DFT results

Q: What does LAK ΔSCF on r2SCAN geometries give for an O atom (neighbours Ga at 1.83 Å (which has 4 O), Zn at 2.06 Å (4 O), In at 2.07 Å (5 O); 3.84 Å from the defect) at an O vacancy holding one H (charge -1; as H on metal; the missing O was bonded to 3 In; nearest metals In at 1.9 Å, In at 2.2 Å, In at 2.2 Å, Zn at 3.5 Å and Zn at 3.5 Å) in a-In–Ga–Zn–O with cation ratio In:Ga:Zn = 3:1:2 (remark: not checked against measurements; a learned potential made the glass; it may ionize in a larger cell; metals trap two of the electrons, and in HSE06 such forms are almost never as stable as charge +1; includes a lasting rearrangement of the glass; without the cell's charged background, about 0.2 eV higher per unit of positive charge)?
A: The O 1s chemical shift in binding energy, referenced to the average of all O sites in the defect-free film is -0.01 eV.

Q: What does r²SCAN give for Pt hopping between interstitial positions in B4 ZnO (path: the lowest for long-range travel within one plane, charge +1) (remark: a rival form or path lies close; the supercell may bias an open shell's anisotropy; not checked against measurements)?
A: The activation energy for migration under hydrostatic strain, volume change -1.5% is 0.610 eV, the activation energy for migration under hydrostatic strain, volume change +1.5% is 0.633 eV, the migration energy at -2% biaxial strain in the (001) plane is 0.707 eV, the migration energy at +2% biaxial strain in the (001) plane is 0.596 eV, the E_m under [100] uniaxial stress at -1% strain (most favourable orientation) is 0.651 eV and the E_m under [100] uniaxial stress at +1% strain (most favourable orientation) is 0.613 eV.

Task: estimate the r2SCAN+rVV10 result for the band of the antisymmetric N-C stretch of CH3 bonded to N (mixed with the rock of CH3 bonded to N; the 3rd highest in wavenumber of 3 such; 2 modes per cell) at the reacting site after the step Ti(NMe2)4 → Ti(NMe2)3* + NMe2* on adsorbate-free Ru(0001) (cell area 1.0 nm²) (remark: such values missed their lab check in r2SCAN+rVV10; the product may have lower forms).
Answer: lower end of the band's harmonic frequency range 1032 1/cm and highest harmonic frequency in the band 1042 1/cm

Q: What does RPBE on rescaled r2SCAN geometries give for P trapped at a vacancy of Si in NbSi2 [P6222] (P coordination: 5 Nb + 7 Si) (remark: not checked against measurements)?
A: The vacancy trapping energy of interstitial phosphorus neglecting zero-point energy (positive when trapping is favorable) is 5.39 eV and the P–vacancy binding energy (relative to interstitial P, positive for attraction, with r2SCAN ZPE correction) is 5.40 eV.